Task: estimate the optB88-vdW result for SbSc3S4Te2 [Cm].
Answer: theoretical energy band gap 1.89 eV

Q: What does PBEsol+SOC give for Mn2SbBi [R-3m, rhombohedral] (using the Sc2SbBi cell parameters)?
A: The net magnetization is 2.04 Bohr magnetons per atom.

Task: estimate the LDA result for Mo3CAs [Cmcm, orthorhombic] (+1.5% (001) biaxial strain).
Answer: average DOS within approximately ±0.2 eV of the Fermi level 0.781 states/eV per atom

Task: estimate the r²SCAN+D4 result for InSH [Pm, monoclinic].
Answer: theoretical energy band gap 2.13 eV